| compound | symmetry | case | method | remark | result |
|---|---|---|---|---|---|
| amorphous In-Ga-Zn oxide (In:Ga:Zn = 5:1:3) | - | O atom (bonded to 2 In and 2 Zn; 2.68 Å from the defect) at interstitial H (charge -1; as a hydroxyl; nearest metals In at 2.5 Å, In at 2.5 Å, Zn at 2.5 Å, In at 2.6 Å and In at 2.7 Å) | HSE06 on r2SCAN geometries | such values missed their lab check; a learned potential made the glass; it may ionize in a larger cell; metals trap two of the electrons, and in HSE06 such forms are almost never as stable as charge +1; includes a lasting rearrangement of the glass | electric quadrupole coupling constant C_Q of the O-17 nucleus -2.03 MHz |
| bond-breaking step that turns adsorbed CH3O into adsorbed HCHO plus hydrogen adatom on Hf/N-terminated HfN(100) | - | - | harmonic transition-state theory on r2SCAN+rVV10//rev-vdW-DF2 | the same calculation in rev-vdW-DF2 missed its lab check on barriers | log10(k_f/s⁻¹) at 200 °C -1.8; log10(k_f/s⁻¹) at 300 °C 0.6; log10(k_f/s⁻¹) at 400 °C 2.3; log10 of the reverse rate coefficient in s⁻¹ per surface site at 300 °C, for unit coverages of the reacting species 1.2 |
| H interstitial close to the Si(001)/Si2N2O interface | - | depth 8.4 Å in Si (interface 1), bonded to 2 Si in charge state +1 and to 1 Si in charge state -1 | HSE06 | one site in one model; this method missed its lab check | isotropic Si-29 hyperfine coupling constant of the atom with the largest spin density, charge state 0 -117.5 MHz |
| bare Ta(110) surface | - | surface Ta atom (bonded to 10 Ta, and to 2 C and Mo of the adsorbate; level with the adsorbate-free surface's top heavy atom) beside the adsorbed product of the step Mo(CO)6 → Mo(CO)5* + CO*, coverage = 0.81/nm2 | r2SCAN on r2SCAN+rVV10 geometries | the product may have lower forms | Bader atomic charge q(Ta) in the electronic ground state 0.71 e; Bader charge of Ta with the core hole (hole charge included) -0.05 e |
| ScAl | Pm-3m, no. 221 | vacancy-mediated Sn diffusion, at an Al lattice site with a paired Al vacancy, rich limits bounded by the pure elements or by spontaneously forming vacancies, no competing compounds included | optB86b-vdW on r2SCAN geometries | the same calculation in r2SCAN missed its lab check; the whole cell distorts, so it may depend on the cell's size; an upper bound; diffusion in real samples may be far faster | Sc-rich activation energy for diffusion via equilibrium vacancies 2.77 eV; Al-rich activation energy for diffusion via equilibrium vacancies 3.72 eV |
| nickel (Ni) | Fm-3m, no. 225 | freestanding 1 nm (111) film, 5 atomic layers thick, [10-1] transport direction, T = 300 K | r2SCAN on rescaled PBEsol geometries | not checked against measurements | ballistic conductance per width G/W at -0.2 eV relative to the Fermi level 18.5 G₀/nm; ballistic conductance per width G/W at -0.1 eV relative to the Fermi level 19.1 G₀/nm; ballistic conductance per width G/W at +0.1 eV relative to the Fermi level 19.7 G₀/nm; ballistic conductance per width G/W at +0.2 eV relative to the Fermi level 20.1 G₀/nm |
| extra tantalum atom in CH2-bridged organosilicate glass (SiCOH) with a CH2 bridge fraction of 0.25 | - | +1 charge state, average over supercells | r2SCAN | the glass is a bond-switching model | Bader charge of Ta at the start of migration 2.20 e; net spin moment at the initial site of the migration path 0.0 μB; nearest-neighbor distance of Ta in the initial state of migration 1.77 Å; glass strain energy at the initial minimum of the migration path 10.97 eV |
| amorphous oxide of In and Ga in the atomic ratio 1:2 | - | O atom (neighbours Ga at 1.87 Å (which has 4 O), Ga at 1.88 Å (4 O), Ga at 1.91 Å (4 O)), pristine structure from quench run 5, 1 eV line broadening, absolute energy scale set by the measured peak of ZnO | LAK with a full core hole on r2SCAN geometries | not checked against measurements; a learned potential made the glass | O K-edge absorption intensity at the top of peak 1 of 2 (as a cross section) 1.42 Mb; O K-edge absorption cross section at the 2nd of 2 peaks 1.08 Mb |